Computed values

formula	symmetry	experimental value	method	result
La₆PtI₁₀	P1̄	-	r2SCAN+rVV10	volume 42.0 Å³/atom
LiMgMn₂Te₄	I4̄	-	the study of a magnetic slab (r2SCAN)	rise of the most magnetic element's moment at the face 0.13 μB
Ga₄Ti₇O₁₆	R3̄m	-	r2SCAN	volume 12.5 Å³/atom
LiAlSi₂As₄	P4̄2c	-	r2SCAN	shear modulus 38 GPa; Young's modulus 96 GPa
CeSnGe	Cmcm	-	PBEsol	bulk modulus 69 GPa
Cu₃Ti₂Ta₂O₁₂	Pn3̄	-	r2SCAN+U	shear modulus 117 GPa; Young's modulus 301 GPa
MoFeAs2	Pnma	-	r2SCAN	largest atomic moment 2.20 μB; magnetisation 0.00 T; size of the spin polarisation at Fermi level 0.00 %; lead of parallel spins over the best other order -9 meV per magnetic atom
LiAgAu₂Ti₂O₆	C2/m	-	r2SCAN	volume 12.2 Å³/atom
Mn₂ZrF₈·6H₂O	C2/c	-	r2SCAN+U+rVV10	volume 9.0 Å³/atom
KZr₂BO₂	P3̄m1	-	r2SCAN	volume 14.6 Å³/atom
K₆YZr₄Se₁₀(0001) surface	R3̄m	-	r2SCAN+rVV10	surface energy 0.28 J/m2
BaAuC₈	Pmmm	-	r2SCAN+rVV10	bulk modulus 117 GPa
CaY₄N₄	P2/m	-	PBEsol	density 5.09 g/cm³; energy above competing phases 87 meV/atom; states at Fermi level 0.23 per eV per atom
beta-TeO₃	-	formation enthalpy = -348 kJ/mol (298 K)	HSE06	energy of formation -0.78 eV/atom
Lu₂Co₃O₇	Pnnm	-	HSE06	calculated least direct gap 1.09 eV
La₂CoOsAl₄	P2₁/m	-	r2SCAN	net moment 0.00 μB/atom